{"compound": "Hf2TiSiGe", "space_group": "Pmc21", "method": "HSE06", "calculated bandgap [eV]": 0.00}
{"compound": "tetragonal ordered Zr₁.₅Ti₀.₅CuAu₃", "space_group": "I4mm", "method": "PBEsol", "magnetic moment [μB/atom]": 0.06}
{"compound": "rhombohedral Sr₃CoPtO₆", "space_group": "R-3c", "system": "In at the Co position (In_Co), substitution level 1/4", "method": "PBEsol", "remark": "doubtful: the run may have ended in a false, metastable or unconverged electronic or spin state", "calculated widest band gap in the vicinity of the Fermi level [eV]": 0.794, "calculated energy gap between occupied and unoccupied states [eV]": 0.000}
{"compound": "tetragonal SrCoZnP (101) surface", "space_group": "P4/nmm", "system": "film thickness 7.0 Å", "method": "r2SCAN", "surface energy per unit area [J m-2]": 0.71}